Simulation summary

the reaction Mo(C6H6)2* → Mo(cyclo[CCHCHCHCHCH])(C6H6)* + H* on Mo(110) precovered with 9.1 NH per nm², 1.75 nm² cell by harmonic transition-state theory on RPBE//rev-vdW-DF2 (remark: the barrier may be too high, as the path starts above the reactants' lowest state; the layer rearranges into a higher form than its reference, and a lower one may exist; any barrier to entering the layer is left out; may be too fast, as any rise to the separated fragments isn't counted) → log10 of the unblocked reaction probability per gas-surface encounter at 300 °C (no blocking by the layer) -17.9
reaction Ru(PhEt)(chd)* → Ru(chd)* + PhEt* on Ru(0001) precovered with 5.0 H per nm², 1.59 nm² cell, PhEt: ethylbenzene, chd: 1,3-cyclohexadiene by harmonic transition-state theory on r2SCAN+rVV10//rev-vdW-DF2 (remark: the same calculation in rev-vdW-DF2 missed its lab check on clean surfaces' barriers; the search may have missed a lower arrangement of the layer; the path may rise further; any barrier to entering the layer is left out; only an estimate, as no saddle converged; may be too fast, as any rise to the separated fragments isn't counted) → log10 of the unblocked reaction probability per gas-surface encounter at 300 °C (no blocking by the layer) 0.0